DFT results

Formula; Case; Theory; Remark; q_Bader(ads) [e]; Work function change upon adsorption, ΔΦ [eV]; Highest unscaled harmonic adsorbate frequency ω_max [cm^-1]
Me-amd adsorbed on Ru(10-15) precovered with 17.7 Si per nm²; 1.35 nm² cell, Me-amd: N,N'-dimethylacetamidinate; rev-vdW-DF2; "the surface itself rearranges; the layer rearranges into a lower form than its reference; the layer is metastable"; -0.84; -1.11; 3073
SiH4 adsorbed on Rh(211) precovered with 1.7 hfac per nm²; 1.78 nm² cell, hfac: hexafluoroacetylacetonate; rev-vdW-DF2; "an adsorbed state may be short-lived; only a state on top of the layer, and a chemisorbed one may have been missed; it may split as it lands; the layer has a lower arrangement that the search missed"; 0.03; 0.02; 2192